Computed values

an isolated neutral K–Hg atom pair (zero of energy at infinitely separated atoms, lowest electronic state obtained) was studied in scalar-relativistic Hartree-Fock (remark: not checked against measurements), where its potential energy of interaction with the atoms 0.7 Å apart equals 706.0 eV, its potential energy of interaction with the atoms 0.8 Å apart equals 425.2 eV, its potential energy of interaction with the atoms 0.9 Å apart equals 265.8 eV, its potential energy of interaction with the atoms 1 Å apart equals 172.7 eV, its potential energy of interaction with the atoms 1.1 Å apart equals 115.6 eV and its potential energy of interaction with the atoms 1.2 Å apart equals 79.10 eV.

Within scalar-relativistic PBE0, an isolated pair of neutral Se and Ru atoms (lowest electronic state found, relative to the separate atoms) (remark: not checked against measurements) is found to have a potential energy of interaction with the atoms 0.7 Å apart of 697.7 eV, a potential energy of interaction with the atoms 0.8 Å apart of 430.4 eV, a potential energy of interaction with the atoms 0.9 Å apart of 271.3 eV, a potential energy of interaction with the atoms 1 Å apart of 170.8 eV, a potential energy of interaction with the atoms 1.1 Å apart of 106.4 eV and a potential energy of interaction with the atoms 1.2 Å apart of 65.61 eV.